Calculated properties

crystal & space group & case & functional & remark & result \\
\hline
RhGaSb (rhodium gallium antimonide) & F$\bar{4}$3m & (110) facet, 6.5-Å-thick slab & PET-OMat-S (machine-learned potential) & - & specific surface energy 0.75 J/m² \\
MnNiCl$_6$ (manganese nickel chloride) & P$\bar{3}$1m & neutral Cl self-interstitial (Cl$_\text{i}$), 24-atom supercell, elemental reference states & DFT-HSE06 & doubtful: it includes the strain energy of another functional's geometry & formation enthalpy 1.08 eV \\
NbCo3Ni3Al & Amm2 & neutral Ni-on-Al antisite, 32-atom cell & DFT-PBEsol & - & D(E) averaged from about 0.4 eV below to about 0.4 eV above E$_F$ 1.065 states/eV per atom; DOS spin polarization near E$_F$ -34.30 %; total magnetic moment per cell 11.89 μB; max. atomic spin moment m$_s$ 1.001 μB \\
(110) ordered PbSe$_{0.5}$Te$_{0.5}$ surface & P2/m & 7.7-Å-thick slab & WC & doubtful: it includes the strain energy of another functional's geometry & specific surface energy 0.50 J/m² \\
(101) intermetallic Y$_5$AgIn$_4$ surface & P4/mmm & 10.5-Å-thick slab & DFT-HSE06 & doubtful: it includes the strain energy of another functional's geometry & specific surface energy 1.24 J/m² \\
(110) intermetallic Fe$_7$Co surface & Fmmm & 4.0-Å-thick slab & DFT-r2SCAN & - & D(E) averaged from about 0.2 eV below to about 0.2 eV above E$_F$ 0.915 states/eV per atom; DOS spin polarization near E$_F$ -67.70 %; max. atomic spin moment m$_s$ 3.089 μB \\
Ca2MgTe3 & Immm & - & DFT-HSE06 & - & median of the energy distribution of optical transitions 5.621 eV \\
Ra2YOsO6 & Fm-3m & Se substituting for O, 1 in 18 & DFT-PBEsol & not the ground state & substitution energy E$_{sub}$ 4.66 eV \\